According to binary-encounter-Bethe (BEB) theory on G0W0 levels//ωB97X-D3(BJ), gaseous ZnEt(NMe2) (name: (dimethylamido)(ethyl)zinc) (remark: not checked against measurements) has a total cross section for ionization by electron impact at 8 eV of 0.0410 Å², a total cross section for ionization by electron impact at 10 eV of 0.457 Å², a total cross section for ionization by electron impact at 12 eV of 1.13 Å², a total cross section for ionization by electron impact at 15 eV of 2.82 Å², a total cross section for ionization by electron impact at 20 eV of 6.57 Å² and a total cross section for ionization by electron impact at 30 eV of 12.1 Å².